First-principles data

## a-InGaZnO4 (cooling rate 270 K/ps), Ga atom (bonded to 4 O; 3.08 Å from the defect) (the higher in coupling of 2 such) at an O vacancy holding two H (charge 0; as two H on metals; the missing O was bonded to 2 In and 2 Ga; nearest metals Ga at 1.8 Å, In at 2.1 Å, Ga at 2.4 Å, In at 2.5 Å and In at 3.6 Å)
LAK on r2SCAN geometries results
remark: such values missed their lab check; a learned potential made the glass
quadrupole interaction constant C_Q of the ⁷¹Ga nucleus: 15.6 MHz